DFT results

LaIrNi [P-6m2, no. 187] by PBEsol → basal-plane ρλ 50.66 10⁻¹⁶ Ω m², c-axis resistivity–mean free path product 58.14 10⁻¹⁶ Ω m², Poisson's ratio (Hill) 0.347, longitudinal sound velocity vl (polycrystalline) 4.088 km/s, polycrystalline transverse sound velocity 1.979 km/s, Debye temperature (elastic) 244.6 K
lithium aluminum oxide [I4_1/amd, no. 141] by GW (G0W0 from r2SCAN) → calculated direct band gap 9.590 eV
TaTiMo2 [Cmmm, no. 65] by r2SCAN+D3(BJ)-ATM → DOS within ~0.2 eV of EF 1.058 states/eV per atom, mean carrier speed at the Fermi energy 4.144 10⁵ m/s
B3N2As [C222] by evGW@r2SCAN → calculated direct band gap 1.983 eV
Na2TlPSe4 [I-42m, no. 121], external pressure of 2 GPa by HSE06 → softest optical mode frequency at q = 0 (negative if unstable) 19.92 cm⁻¹
Ta2Nb2AsN3 [Pmm2], +1.6% biaxial strain in the (001) plane, other dimensions held by HSE06 → calculated direct band gap 0.672 eV, energy difference ΔE with respect to the unstrained lattice 13.78 meV per atom, average of the two in-plane principal stresses (tension taken as positive) 10.86 GPa
CdHgS2 [C2], -1.2% biaxial strain in the (010) plane by HSE06 → calculated direct band gap 1.760 eV
YMg2SbO6 [R3, no. 146] by r2SCAN+D3(BJ) (remark: without LO-TO splitting) → top zone-centre optical mode 705 cm⁻¹